Computed values

[LAK on r2SCAN geometries] amorphous phase of InGaZnO4 (3 K/ps quench), In atom (bonded to 5 O and 1 H; to 5 O without the defect; 2.18 Å from the defect) at interstitial H (charge -1; as H on metal; nearest metals Zn at 1.7 Å, Zn at 1.9 Å, In at 2.2 Å, Ga at 2.7 Å and Ga at 3.1 Å) (remark: such values missed their lab check, which had only other elements; a learned potential made the glass; usually not the lowest form at this charge; includes a lasting rearrangement of the glass): quadrupole coupling C_Q of ¹¹⁵In = 200 MHz
[ωB97M-V//PBE0-D3(BJ)] gas-phase reaction YCp3(AsH3) → YCp3 + AsH3 (remark: not checked against measurements): bond dissociation enthalpy at 298 K = 37.8 kJ/mol, Gibbs energy of reaction at 298 K and 1 bar = -6 kJ/mol, Gibbs energy of reaction at 500 K and 1 bar = -36 kJ/mol, Gibbs energy of reaction at 700 K and 1 bar = -66 kJ/mol
[DFT (r2SCAN)] amorphous Ga-Zn oxide (Ga:Zn = 1:2), Ga atom (bonded to 4 O at 1.83 to 1.85 Å), defect-free, quenched sample 1 (remark: such values missed their lab check; a learned potential made the glass): quadrupole coupling C_Q of ⁷¹Ga = -8.0 MHz, field-gradient asymmetry η = 0.67
[HSE06-D3(BJ)//r2SCAN+rVV10 with a ωB97M-V cluster correction] a-SiO2 with 4.1 surface OH sites per nm², etch step (*O)3SiF + H2S(g) → (*O)2SiF(SH) + *OH (H2S breaking the Si-O back bond), Si site with initial bond lengths Si-F 1.58 Å and Si-O 1.60, 1.61, 1.63 Å, breaking the 1.63 Å bond, 1.45 nm² cell (remark: not checked against measurements; one patch of a glass that a learned potential made; one site of one small amorphous model; the reference surface relaxed to a lower form; the surface is metastable, as it has a lower form): adsorption energy before reaction (negative if bound) = -0.45 eV, reaction energy (from the separated reactants to the product) = -0.35 eV
[HSE06 on r2SCAN geometries] amorphous In-Ga-Zn oxide (In:Ga:Zn = 1:1:2), Ga atom (bonded to 5 O; 3.56 Å from the defect) at interstitial H (charge -1; as H on metal; nearest metals Ga at 1.6 Å, Zn at 2.1 Å, Zn at 3.0 Å, In at 3.2 Å and Zn at 3.3 Å) (remark: such values missed their lab check; a learned potential made the glass; usually not the lowest form at this charge; includes a lasting rearrangement of the glass): quadrupole coupling C_Q of ⁷¹Ga = 18.0 MHz
[r2SCAN+rVV10] a free-standing (100) film of 8 cation layers cut from anatase (I41/amd) TiO2, 2×1 cell, with 4 HF taken up on each face per 72 Å² cell (remark: not checked against measurements; sensitive to the arrangement of H; the k-mesh can miss a band edge): ionisation energy (mean of both faces) = 8.03 eV, electron affinity (mean of both faces) = 5.26 eV, theoretical band gap (counting any surface states) = 2.8 eV
[DFT (LDA)] halite-type Al0.67Sc0.33N with gadolinium replacing 2.08% of the host cations, σ = 0, single SQS configuration, Al31Sc16GdN48 (remark: not checked against measurements): lattice constant a = 4.202 Å
[hybrid DFT (HSE06)] a regular Hf-O bond near the interface of amorphous HfO2 on amorphous InGa3Zn2O8, 3.0 Å into the amorphous HfO2 from interface 1, total charge 0, reaction: Hf-O + H2O → Hf-OH + H-O (remark: one path at one site in one model; an end point may not be fully relaxed; may include a change elsewhere in the stack; the path dips below its start; the reactants have a lower arrangement; the products have a lower arrangement; not checked against measurements): reaction energy (final less initial state) = 0.31 eV
[hybrid DFT (HSE06)] monoclinic hafnium dioxide (space group P21/c), yttrium replacing hafnium (YHf), charge +1, spin 1, about C1 symmetry, nucleus: O with 2 Hf at 2.04 to 2.25 Å and 1 Y at 2.27 Å, 2.81 Å from the atom with the most spin (remark: a lower, rearranged state exists): net p spin on the atom (in its PAW sphere) = 0.437 electrons
[DFT (r2SCAN)] V_O near the m-ZrO2(001)/a-SiO2 interface, site in the amorphous SiO2 film, 4.9 Å off interface 1, CN = 2 (Si) (remark: one site in one model; shallow levels aren't counted): stable charge with the Fermi level at the VBM of monoclinic ZrO2 = 2 e, stable charge with the Fermi level at the CBM of monoclinic ZrO2 = 0.00 e
[DFT (r2SCAN)] Mo (space group Im-3m), free-standing 1.69 nm diameter [100] nanowire, 45 atoms per repeat: mean change in bond length on relaxing from the ideal cut = -1.3 %, largest distance between nuclei across the wire = 15.6 Å
[harmonic transition-state theory on RPBE//rev-vdW-DF2] reaction Ru(CH2CHCHCH2)(PhEt)* → Ru(CH2CHCHCH)(PhEt)* + H* on Ru(0001) precovered with 0.6 PhEt per nm², 1.59 nm² cell, PhEt: ethylbenzene (remark: may be too fast, as any rise to the separated fragments isn't counted; the reactant is unbound in this method, so this means little): log10 of the forward rate constant in s⁻¹ (200 °C) = 11.5, log10 of the forward rate constant in s⁻¹ (300 °C) = 11.8, log10 of the forward rate constant in s⁻¹ (400 °C) = 12.1
[LC-ωPBE-D3(BJ)/SMD//B3LYP-D4] aqueous wet-etch step in which H3PO4 breaks the Si-F bond of Si(SiH3)3-F (a cluster model for silicon previously etched with a halogen), 3 additional explicit water molecules, 1 M etchant, associative mechanism (remark: this method missed its lab check; the change with temperature is unreliable): log10 of the Eyring rate per bond in s⁻¹ (80 °C, 1 mol/L of etchant) = 2.7, log10 of the Eyring rate per bond in s⁻¹ (160 °C, 1 mol/L of etchant) = 2.6
[r2SCAN+rVV10] N2O adsorbed on amorphous Si3N4 with 4.3 NH2 and 4.3 NH per nm², coverage 0.86 per nm², intact (remark: one small patch, and a learned potential made the glass; the surface is metastable, as it has a lower form): deformation energy of the surface = 0.02 eV, deformation energy of the adsorbate = 0.00 eV, interaction energy of the deformed adsorbate and surface = -0.41 eV, nonlocal dispersion term of the adsorption energy = -0.18 eV, zero-point energy change on adsorption = 0.02 eV, highest harmonic wavenumber of the adsorbate = 2351 cm-1
[DFT (r2SCAN)] Ca2MgPd2 (space group Immm): lattice constant a = 4.3127 Å, lattice constant b = 5.9054 Å, lattice constant c = 8.886 Å
[HSE06 on r2SCAN geometries] Ge (germanium) (space group P63/mmc), 1/3[1-100](0001) slip, glide-type plane, not shuffle (remark: not checked against measurements; the cell has little or no gap): unstable stacking fault energy (relaxed only along the normal) = 1714 mJ/m², fault energy after the whole slip (relaxed only along the normal) = -47.9 mJ/m²
[DFT (r2SCAN)] a-In-Ga-O (cation ratio In:Ga = 1:1), Ga atom (neighbours O at 1.88, 1.91, 1.91, 1.93 and 1.94 Å; nearest metal Ga at 2.92 Å), quenched, defect-free, sample ID 3 (remark: not checked against measurements; a learned potential made the glass): initial-state Ga 1s binding-energy shift (relative to its element's mean in the defect-free film) = -0.04 eV
[transition-state theory on r2SCAN+rVV10] amorphous WO3 with 4.1 OH per nm² (a model of tungsten's native oxide), tricarbonyl(trimethylenemethane)ruthenium adsorbed on a full inhibitor layer of trimethoxy(propyl)silane (bound by Si(nPr)(OMe)3 + H* → SiC5H13O2* + CH4O; 2.0 per nm²), less one molecule per cell,, 1.46 nm² cell (remark: not checked against measurements; one patch of a glass that a learned potential made; with estimated vibrations): Arrhenius activation energy of molecular desorption (250 °C) = 0.71 eV, log10 of the prefactor of molecular desorption in s⁻¹ (250 °C) = 17.6, log10 of the rate constant of molecular desorption in s⁻¹ (150 °C) = 9.1, log10 of the rate constant of molecular desorption in s⁻¹ (250 °C) = 10.7, log10 of the rate constant of molecular desorption in s⁻¹ (350 °C) = 11.8
[PBEsol (partly with r2SCAN force constants) + T-matrix and Boltzmann transport] β-silicon carbide, beryllium replacing carbon (BeC), neutral defect with 2 unpaired electrons (remark: the same calculation in r2SCAN missed its lab check; leaves out scattering by the defect's spin or reorientation; may not be converged in the phonon mesh; from a small supercell, whose images affect the defect strongly): threshold defect concentration (lowering the lattice thermal conductivity at 300 K by 10%) = 1.3e+18 cm⁻³, threshold defect concentration (lowering the lattice thermal conductivity at 300 K by 50%) = 2.6e+19 cm⁻³
[rev-vdW-DF2] otherwise H-covered Si(110), band of the symmetric B-H stretch of BH2 bonded to Si (one mode per cell) at the reacting site after the step BH3(g) → BH2* + H* (at two bonded surface atoms (bare Si and bare Si)), 1.3 nm² cell (remark: the product may have lower forms): mean length of the stretching bonds = 1.202 Å
[non-spin-polarized r2SCAN+rVV10//rev-vdW-DF2] elementary step Nb(CO)2* → Nb(CO)* + CO* on the (10-12) surface of NbSi2 (remark: the same calculation in rev-vdW-DF2 missed its lab check; these minima needn't be the lowest): forward barrier from the local minimum just before the transition state = 0.598 eV, reverse barrier from the local minimum just after the transition state = 0.036 eV
[DFT (r2SCAN)] a-In-Ga-O (In:Ga = 1:5) containing an O_i defect, peroxide configuration when the defect charge is 0, one O coordinated to Ga at 1.97 and 2.01 Å, the other to Ga at 1.92 and 2.02 Å, Fermi energy at the conduction band edge, relative to ½O2 (remark: a learned potential made the glass; not checked against measurements, and a related check on crystals missed; a single hole may be bound too weakly; one site in one model): formation energy (charge -1) = 0.16 eV
[hybrid DFT (HSE06)] interface between SiO2 and Si(001) in model 3, Si dangling bond (backed by three Si, a model of the Pb1 centre) near the interface, at a depth of 1.1 Å in the Si from interface 1 (remark: one site in one model): net spin moment (charge state 0) = 1 μB, length of the Si atom's shortest bond, to Si (charge state 0) = 2.315 Å, intrinsic atomic orbital (IAO) charge of the Si atom (charge state 0) = -0.11 e, largest Hirshfeld spin of one atom, on Si (charge state 0) = 0.57 μB
[PBE0-D3(BJ)/SMD//B3LYP-D4] Ge–Si bond-breaking step for Ge(OSiH3)2(SiH3)-SiH3 + OH⁻ in aqueous solution (cluster model of the SiGe underlying the native oxide), 3 additional explicit water molecules, 1 M etchant, associative mechanism (remark: this method missed its lab check): Gibbs energy of the reactant complex relative to the separated reactants (25 °C) = 32.1 kJ/mol, Gibbs energy of the first transition state relative to the separated reactants (Ge-O forms and H transfer, 25 °C) = 33.9 kJ/mol, Gibbs energy of the first intermediate relative to the separated reactants (adduct, 25 °C) = 2.3 kJ/mol, Gibbs energy of the second intermediate relative to the separated reactants (with the bond broken and a new group on the center, 25 °C) = 72.1 kJ/mol, Gibbs energy of the third transition state relative to the separated reactants (H transfer, 25 °C) = 70.1 kJ/mol, Gibbs energy of the product complex relative to the separated reactants (25 °C) = -9.3 kJ/mol